First-principles data

Within r²SCAN, a neutral native Rb interstitial in tetragonal RbLaSiC₄N₈ (I4̄, tetragonal) (30-site supercell) is found to have a maximum host-atom displacement of 0.147 Å.

Neutral O at an interstitial site in orthorhombic ordered In₀.₇₅Al₀.₂₅N (Amm2, orthorhombic) (32-site supercell) was studied in r²SCAN, where its maximum host-atom displacement equals 0.715 Å.

Within GGA-PBEsol, a neutral native Se interstitial in monoclinic CdHg₅Se₂Te₄ (Cm, monoclinic) (36-site supercell) is found to have a maximum host-atom displacement of 1.263 Å.

Within r²SCAN, neutral Li at an interstitial site in monoclinic SnSi₂N₄ (Cc, monoclinic) (28-site supercell) is found to have a maximum host-atom displacement of 1.103 Å.

Within r²SCAN, neutral Cu at an interstitial site in trigonal AcHgO₆I (P312, trigonal) (27-site supercell) is found to have a maximum host-atom displacement of 0.372 Å.

Within r²SCAN, a neutral native Sn interstitial in monoclinic ordered Sn₀.₂Si₀.₈C (Cm, monoclinic) (30-site supercell) is found to have a maximum host-atom displacement of 1.152 Å.

Within r²SCAN+D3(BJ), neutral O at an interstitial site in monoclinic TeSe₂ (C2, monoclinic) (24-site supercell) is found to have a maximum host-atom displacement of 0.349 Å.

Within rVV10, a neutral native Te interstitial in monoclinic As₂Te₅ (C2/m, monoclinic) (35-site supercell) is found to have a maximum host-atom displacement of 0.628 Å.

Within HSE06, a neutral Pd vacancy defect in tetragonal K₃PdH₅ (P4/mbm, tetragonal) (36-site supercell) is found to have a maximum host-atom displacement of 1.860 Å.

Neutral O at an interstitial site in rhombohedral Cd₃Zn₄Se₇ (R3, rhombohedral) (28-site supercell) was studied in HSE06, where its maximum host-atom displacement equals 0.502 Å.

Within GGA-PBEsol, a neutral native Pb interstitial in triclinic Pb₇SSe₂Te₄ (P1, triclinic) (28-site supercell) (remark: doubtful: the result may have an error that comes from the set-up or the analysis) is found to have a maximum host-atom displacement of 3.316 Å.

Neutral O at an interstitial site in hexagonal TiNbWN₃ (P6̄, hexagonal) (36-site supercell) was studied in r²SCAN, where its maximum host-atom displacement equals 0.681 Å.

Neutral Li at an interstitial site in anti-CdCl2-type Cs₂O (R3̄m, rhombohedral) (36-site supercell) was studied in GGA-PBEsol, where its maximum host-atom displacement equals 0.971 Å.

Within r²SCAN, neutral O at an interstitial site in orthorhombic ScZr₇ (Immm, orthorhombic) (24-site supercell) is found to have a maximum host-atom displacement of 0.196 Å.

A neutral native Ge interstitial in triclinic GeFCl (P1, triclinic) (36-site supercell) was studied in rVV10 (remark: doubtful: a reported test of magnetic order or of stability may not show what is said of it), where its maximum host-atom displacement equals 1.576 Å.

A neutral P vacancy defect (site 2 of 7) in monoclinic Ga₄B₃P₇ (Cm, monoclinic) (42-site supercell) was studied in r²SCAN, where its maximum host-atom displacement equals 0.465 Å.

Within HSE06, neutral H at an interstitial site in trigonal KAg₃CdC₆N₆ (P312, trigonal) (34-site supercell) is found to have a maximum host-atom displacement of 0.494 Å.

Within r²SCAN, a neutral Al vacancy defect (site 2 of 2) in tetragonal W₂Al₅ (P4/mbm, tetragonal) (42-site supercell) is found to have a maximum host-atom displacement of 2.171 Å.

A neutral native Ca interstitial in cubic Ca₃LaAu₄ (Im3̄m, cubic) (32-site supercell) was studied in r²SCAN, where its maximum host-atom displacement equals 1.310 Å.

Within r²SCAN, a neutral O vacancy defect in tetragonal HfGeO₄ (P4/nbm, tetragonal) (48-site supercell) is found to have a maximum host-atom displacement of 0.326 Å.

A neutral C vacancy defect (site 4 of 5) in rhombohedral Ta₃TiVC₅ (R3m, rhombohedral) (40-site supercell) was studied in r²SCAN (remark: doubtful: the cells may differ in a second way, such as a distortion that only some of them made, so their differences needn't come from the stated change), where its maximum host-atom displacement equals 0.098 Å.

Within r²SCAN, a neutral native Ca interstitial in tetragonal CaPt₃P (I4mm, tetragonal) (25-site supercell) is found to have a maximum host-atom displacement of 1.339 Å.

Within r²SCAN, a neutral La interstitial in La4Cu3S4O4 (Fmm2) (30-atom cell) is found to have a maximum host-atom displacement of 2.579 Å.

Within r²SCAN, a neutral native Ga interstitial in tetragonal Sr₂IrCu₃Ga₄ (P4̄m2, tetragonal) (30-site supercell) is found to have a maximum host-atom displacement of 1.188 Å.

A neutral Hg interstitial in Na2HgBr4 (Cmmm) (28-atom cell) was studied in r²SCAN, where its maximum host-atom displacement equals 0.129 Å.

Within r²SCAN, a neutral native Te interstitial in rhombohedral MgCd₆Se₆Te (R3m, rhombohedral) (42-site supercell) is found to have a maximum host-atom displacement of 1.065 Å.

Within r²SCAN, a neutral N interstitial in Au4In (C2/m) (30-atom cell) is found to have a maximum host-atom displacement of 0.321 Å.

A neutral native S interstitial in trigonal Hf₃S₄Se₂ (P31m, trigonal) (27-site supercell) was studied in r²SCAN+D3(BJ), where its maximum host-atom displacement equals 0.993 Å.

A neutral Xe interstitial in Ac3O4I (P4/mmm) (32-atom cell) was studied in r²SCAN, where its maximum host-atom displacement equals 2.410 Å.

A neutral native Pt interstitial in orthorhombic Ca₂Pt₃PdSi₄ (C222, orthorhombic) (30-site supercell) was studied in r²SCAN, where its maximum host-atom displacement equals 2.385 Å.

A neutral native Cd interstitial in trigonal Cd₅HgS₃Se₃ (P3m1, trigonal) (36-site supercell) was studied in r²SCAN, where its maximum host-atom displacement equals 1.732 Å.

Within r²SCAN, a neutral native In interstitial in trigonal In₃Ga₃As₂Sb₄ (P3m1, trigonal) (36-site supercell) is found to have a maximum host-atom displacement of 0.239 Å.